| Formula | Space group | Case | Functional | Result |
|---|---|---|---|---|
| ordered HfS1.5Se0.5 | - | two-dimensional structure | HSE06@PBE | theoretical band gap 1.7 eV |
| ZrSnO4 | P-3m1 | +1.5% biaxial strain in the (0001) plane, other dimensions held | PBE+D3(BJ) | mean distance to the nearest neighbour 2.134 Å; shortest distance from Sn to its first shell of neighbours 2.140 Å; longest distance from Sn to its first shell of neighbours 2.140 Å |
| CsTlF3 | Fm-3m, No. 225 | +1.6% biaxial strain in the (110) plane, other dimensions held | DFT (PBEsol) | theoretical band gap 1.8 eV |
| ZrMoP2 | Imm2 | +0.5% uniaxial strain along [001] | DFT (PBEsol) | volume 16 Å³ per atom |
| Hg6SeS2Te3 | P31m | -0.75% biaxial strain in the (10-10) plane | Stillinger-Weber (force field) | volume 29 Å³ per atom |
| Cu3CoSb2 | P4mm, No. 99 | - | MACE-MPA-0 (machine-learned potential) | elastic constant C44 41.65 GPa; Poisson's ratio (Hill average) 0.357; longitudinal speed of sound in a polycrystal 4.144 km/s; transverse speed of sound in a polycrystal 1.954 km/s; elastic Debye temperature 262.2 K |
| ordered Hg0.25Zn0.75Se0.5Te0.5 | Pmm2, No. 25 | +0.5% uniaxial strain along [100] | PBE0@PBE | theoretical smallest direct gap 1.929 eV |
| ordered Sc0.5Al0.5N | P4/mmm, No. 123 | - | DFT (PBE) | lowest optical phonon at the zone centre (negative if imaginary) 169.8 cm⁻¹ |